## WReS3Te in P3m1, under +3.38% shear between [0001] and [1-100]
optB86b-vdW results
calculated band gap: 0.00 eV

## AlBNP in Pmc21, (100)-plane biaxial strain: +1.5%
PET-OMat-S+D3(BJ) (machine-learned potential) results
volume: 11.7 Å³ per atom

## Zn3In in P63/mmc
hybrid DFT (HSE06) results
density of states within about 0.2 eV of the Fermi level: 0.260 states/eV per atom

## V2NbFe in P4/mmm
DFT-LDA results
density of states within about 0.2 eV of the Fermi level: 0.956 states/eV per atom
mean Fermi velocity: 3.294 10⁵ m/s
spin polarisation near the Fermi level: 18.71 %
largest spin moment on one atom: 0.802 μB

## In3GaN2As2 in Cm, +0.5% biaxial strain in the (010) plane
revM11 results
calculated smallest direct gap: 4.131 eV

## SrLa2Te2F4 in I4/mmm
HISS results
elastic Debye temperature: 309.3 K

## MnFe2S4 in C2/m
SevenNet-0 (machine-learned potential) results
formation energy: -0.55 eV per atom

## cubic perovskite CsMgCl3 in Pm-3m
DFT (r2SCAN) results
highest zone-centre vibration of the computed cell: 272.6 cm⁻¹

## Cu2CdSiSSe3 in Cm
optB86b-vdW results
remark: doubtful: it includes the strain energy of another functional's geometry
formation energy: -0.41 eV per atom

## InSb
hybrid DFT (HSE06) results
calculated band gap: 0.30 eV
measured: band gap 0.17 eV (zincblende, 300 K)

## Cs2K2Cu3Ag in Pmm2
DFT (r2SCAN) results
formation energy: 0.31 eV per atom

## Sr2AsBr in R-3m
DFT (PBEsol) results
bulk modulus: 30 GPa

## CoAl5 in P4/mmm
hybrid DFT (HSE06) results
calculated band gap: 0.00 eV

## HfTi2GeO8 in Pmmm
hybrid DFT (HSE06) results
calculated band gap: 2.94 eV

## CaLaAuCu in F-43m
DFT (r2SCAN) results
remark: without LO-TO splitting
highest zone-center phonon frequency: 174 cm⁻¹

## NiPtCu8 in P4/m, (001)-plane biaxial strain: -0.8%
DFT (r2SCAN) results
strain normal to the (001) plane: 1.148 %

## Cs3Au2Br in Immm
DFT (r2SCAN) results
volume: 48.5 Å³ per atom

## Au2AgZn in R-3m
r2SCAN+D3(BJ) results
resistivity times mean free path, ρλ (in the basal plane): 9.966 10⁻¹⁶ Ω m²
resistivity times mean free path, ρλ (along c): 9.403 10⁻¹⁶ Ω m²

## Li2BeSnTe4 in I-4
HSE12s results
calculated smallest direct gap: 2.155 eV

## SnAs in C2/m
r2SCAN+rVV10 results
highest zone-centre vibration of the computed cell: 232.2 cm⁻¹

## Ca6SeS5 in P-62m
DFT-LDA results
bulk modulus: 67 GPa

## BaHBrCl in Pm, at 4 GPa
optB88-vdW results
volume: 24.8 Å³ per atom

## W4Ti2C3Si3 in P3m1
DFT (r2SCAN) results
density: 10.44 g/cm³
mean distance to the nearest neighbour: 2.333 Å
lattice constant a: 2.955 Å
lattice constant c: 20.02 Å
mean distance from the Ti site to its 6 nearest neighbours: 2.428 Å

## IrRhPt10 in I4/mmm, (001)-plane biaxial strain: -1.5%
DFT (PBEsol) results
density of states within about 0.4 eV of the Fermi level: 1.448 states/eV per atom
energy relative to the unstrained cell: 7.620 meV/atom
mean in-plane stress, positive in tension: -5.683 GPa